Simulation summary

H2HgNCl [Pmma], neutral N interstitial, 40-atom cell, from the pure elements | LDA (remark: doubtful: it includes the strain energy of another functional's geometry) | formation energy: 2.0 eV
Al₂Zn₃O₆ [R3m, no. 160], Alᵢ⁰, 44-atom cell, chemical potentials of the pure elements | HSE06 (remark: doubtful: it includes the strain energy of another functional's geometry) | formation energy: 4.6 eV
Sc6MnAs2 [P-62m], neutral H interstitial, 27-atom cell, from the pure elements | r²SCAN | formation energy: -0.7 eV
GaAg₂Mg₆ [P-3m1, no. 164], Ag_Mg⁰ (next to 4 Ag, 3 Ga and 7 Mg), 36-atom cell, chemical potentials of the pure elements | OFR2 (remark: doubtful: it includes the strain energy of another functional's geometry) | formation energy: 0.3 eV
Ca3Ir2B [C2/c], neutral Ca vacancy (3-fold site), 24-atom cell, from the pure elements | HSE06 (remark: doubtful: it includes the strain energy of another functional's geometry) | formation energy: 2.1 eV
Sn₂Pb₄Se₃Te₃ [P1, no. 1], V_Pb⁰ (site 4 of 4), 24-atom cell, chemical potentials of the pure elements | HSE06 (remark: doubtful: it includes the strain energy of another functional's geometry) | formation energy: 1.6 eV
Ag₃Pd₂Pt [P-3m1, no. 164], Pt_Ag⁰, 36-atom cell, chemical potentials of the pure elements | PET-OMat-S (machine-learned potential) | formation energy: 0.2 eV
AlGa₃Mg₂O₈ [C2/m, no. 12], V_Mg⁰, 28-atom cell, chemical potentials of the pure elements | r2SCAN+rVV10 | formation energy: 9.5 eV
Rh₇V [Fm-3m, no. 225], v_Rh⁰ (next to 10 Rh and 2 V), Rh-rich limit, 32-atom supercell | PBEsol (remark: doubtful) | formation energy: 2.4 eV
Ti₂Zr₃Mg [P4/mmm, no. 123], Zr_Mg⁰, 24-atom cell, chemical potentials of the pure elements | r²SCAN | formation energy: 0.8 eV
Mo₄WN₅ [P-6m2, no. 187], V_N⁰ (site 2 of 3), 40-atom cell, chemical potentials of the pure elements | PBEsol | formation energy: 0.5 eV
Al₃In₂Sb₅ [I-4m2, no. 119], V_In⁰, 30-atom cell, chemical potentials of the pure elements | r²SCAN | formation energy: 3.0 eV
AlZnY₂ [P4/mmm, no. 123], V_Y⁰, 32-atom cell, chemical potentials of the pure elements | PET-OMat-S (machine-learned potential) | formation energy: 2.0 eV
Pt2NiZn [P4/mmm], neutral H interstitial, 32-atom cell, from the pure elements | PET-OMat-S (machine-learned potential) | formation energy: 0.4 eV
CuNbSe₂ [P6₃mc, no. 186], Hᵢ⁰, 32-atom cell, chemical potentials of the pure elements | optB88-vdW (remark: doubtful: it includes the strain energy of another functional's geometry) | formation energy: 0.7 eV
Al5N4P [I-4m2], neutral N interstitial, 50-atom cell, from the pure elements | PBEsol | formation energy: -0.6 eV
InNaK₂P₂ [C2/c, no. 15], Pᵢ⁰, 24-atom cell, chemical potentials of the pure elements | PBEsol | formation energy: 1.0 eV
Ga₄Rh₂IrSr [R-3m, no. 166], V_Sr⁰, 32-atom cell, chemical potentials of the pure elements | r2SCAN+D3(BJ)+SOC (remark: doubtful: it includes the strain energy of another functional's geometry) | formation energy: 3.4 eV
GaAgTe₂ [P-4m2, no. 115], V_Ag⁰, 32-atom cell, chemical potentials of the pure elements | LDA | formation energy: 0.0 eV
Ga₃PdPt₄Sr₂ [P-4m2, no. 115], V_Pt⁰ (site 3 of 3), 30-atom cell, chemical potentials of the pure elements | PBEsol | formation energy: 0.8 eV
SrLiP [P4/nmm, no. 129], V_Li⁰, 24-atom cell, chemical potentials of the pure elements | r²SCAN | formation energy: 2.0 eV
Pd₂PtHf [Cmcm, no. 63], V_Hf⁰, 32-atom cell, chemical potentials of the pure elements | HSE06 (remark: doubtful: it includes the strain energy of another functional's geometry) | formation energy: 5.2 eV
GaPd₇As₂ [I4/mmm, no. 139], V_As⁰, 30-atom cell, chemical potentials of the pure elements | r²SCAN | formation energy: 2.0 eV
AlWNb₂C₂ [P3m1, no. 156], V_W⁰ (6-fold site), 48-atom cell, chemical potentials of the pure elements | PET-OMat-S (machine-learned potential) | formation energy: 2.1 eV